Simulation summary

CsKPbO3 (space group P21/m) / HSE03 (remark: doubtful: it includes the strain energy of another functional's geometry) / energy of mixing from Cs2PbO3 and K2PbO3 in the Cmcm structure: -22.62 meV/atom